Computed values

[r2SCAN] MoHf₂N [Immm]: near-Fermi-level density of states (DOS, window half-width ≈ 0.2 eV) = 0.621 states/eV per atom, mean magnitude of the group velocity on the Fermi surface = 3.050 10⁵ m/s, free-carrier plasma energy averaged over all directions = 3.498 eV, product of resistivity and electron mean free path, averaged over directions = 14.89 10⁻¹⁶ Ω m²
[PBEsol] IrBaCl₆ [R3̄m]: isotropic aggregate V_S = 1.569 km/s, θ_D from elastic constants = 180.0 K
[B3PW91] CrCuO₂ [Cmcm], +1.5% strain applied along the [100] axis: calculated bandgap = 3.5 eV; vs lab value: unstrained CrCuO2 (R-3m): band gap = 3.2 eV
[r²SCAN+rVV10] Al2Se5 [C2/m], -2% uniaxial strain along [010]: strain-induced change in total energy = 3.097 meV per atom, σ (uniaxial, tension positive) = -1.962 GPa